Calculated properties

We ran CAM-B3LYP on an aluminum dopant on a germanium site in K2MnGeF6 (R-3) (substituted fraction x = 1/4) (remark: doubtful) and found that its calculated electronic gap between occupied and empty levels is 0.998 eV and its M_tot per cell is 19 μB.
We ran WC on Sb substituting for Co in B20 CoSi (P213) (12.5% Sb) and found that its calculated electronic gap between occupied and empty levels is 0.000 eV.
When P substituting for Te (site 3 of 3) in In4Ga2Te3Se3 (P3m1) (1 in 9) is calculated with BLYP+D3, the calculated electronic gap between occupied and empty levels is 0.000 eV.
When a neutral zinc self-interstitial in CdZn5SSe5 (Cm) (supercell of 36 atoms) is calculated with optB86b-vdW, the calculated electronic gap between occupied and empty levels is 0.000 eV.
We ran HSE12 on a boron dopant on a zinc site (site 1 of 2) in black zinc diphosphide (substituted fraction x = 1/8) and found that its calculated electronic gap between occupied and empty levels is 0.000 eV.
When Ga3AlP3Sb (R3m) is calculated with vdW-DF2, the calculated electronic gap between occupied and empty levels is 0.000 eV.
We ran r2SCAN on In3N2P (R3) and found that its calculated electronic gap between occupied and empty levels is 0.000 eV.
When neutral hydrogen at an interstitial site in Fr2ZnTe2 (C2/c) (supercell of 30 atoms) is calculated with LDA, the calculated electronic gap between occupied and empty levels is 0.391 eV.
We ran r2SCAN on a zirconium dopant on a vanadium site (site 2 of 2) in SrTa2V2O11 (Cm) (substituted fraction x = 1/4) and found that its calculated electronic gap between occupied and empty levels is 1.355 eV.
We ran r2SCAN on TaPd11Sn4 (Amm2) (close dopant pair) and found that its calculated electronic gap between occupied and empty levels is 0.000 eV.
When a neutral aluminum self-interstitial in In3AlP2Sb2 (Fmm2) (supercell of 32 atoms) is calculated with r2SCAN, the calculated electronic gap between occupied and empty levels is 0.000 eV.
We ran LDA on a calcium dopant on a molybdenum site in 2H-molybdenum(IV) selenide (dopant: Ca, 12.5%) (remark: doubtful: the moment doesn't fit the electron count, so bands are partly filled on this k-mesh) and found that its calculated electronic gap between occupied and empty levels is 0.000 eV.
We ran DD-RSH-CAM on a phosphorus dopant on an oxygen site (site 1 of 2) in MgY2HfO6 (R3) (substituted fraction x = 1/24) and found that its calculated electronic gap between occupied and empty levels is 3.091 eV, its M_tot per cell is 1 μB and its maximum spin magnetic moment on a single atom is 0.420 μB.
When a neutral germanium-on-gallium antisite defect in Ga6Ge5 (R-3c) (supercell of 44 atoms) is calculated with HSE06, the calculated electronic gap between occupied and empty levels is 0.000 eV.
When As substituting for Se in rock-salt SnSe (Fm-3m) (1 in 16) is calculated with HSE06, the calculated electronic gap between occupied and empty levels is 0.000 eV.
We ran mBEEF on Ga4NP2As (Pm) and found that its calculated electronic gap between occupied and empty levels is 0.000 eV.